ZrO2(210) [Pca21] on a ZnO(11-20) [P63mc] substrate was studied in r²SCAN+rVV10, where its work of separation equals 1.51 J/m², its shortest distance across equals 1.97 Å and its interface dipole equals 0.303 eV.
a NaCl(100) [Fm-3m]/BaTiO3(11-20) [R3m] stack was studied in r²SCAN+rVV10 with HSE06 band edges, where its valence offset (film less substrate) equals -0.565 eV and its conduction offset (film less substrate) equals 2.45 eV.
TaIrCa2O6 (P21/c) was studied in PBEsol, where its shear modulus equals 77 GPa and its Young's modulus equals 204 GPa.
monolayer MoS2 on MoSi2(110) was studied in r²SCAN+rVV10 with HSE06 band edges (remark: this method failed a lab check: a barrier's change between two contacts, against spectra), where its electron barrier equals 0.436 eV and its hole barrier equals 1.64 eV.
1L-PtSe2 contacted by Rh(111) was studied in r²SCAN+rVV10, where its unrelaxed work of separation equals 1.90 J/m², its spacing equals 2.21 Å, its work function of the contact equals 5.22 eV and its change of vacuum level on adding the sheet equals -0.115 eV.
Within r²SCAN+rVV10, MgBr2(0001) [P-3m1] on an Al5C3N(0001) [P63/mmc] substrate is found to have a work of separation of 0.249 J/m², a shortest distance across of 3.45 Å and an interface dipole of -0.184 eV.
Within r²SCAN+rVV10, Fm-3m NaF(100) on F-43m BN(100) is found to have a work of separation of 0.674 J/m², a shortest distance across of 1.50 Å and an interface dipole of -2.62 eV.
Within r²SCAN+rVV10, TiN(100) [Fm-3m] on a HfO2(100) [P42/nmc] substrate is found to have a shortest distance across of 2.00 Å and an interface dipole of 0.101 eV.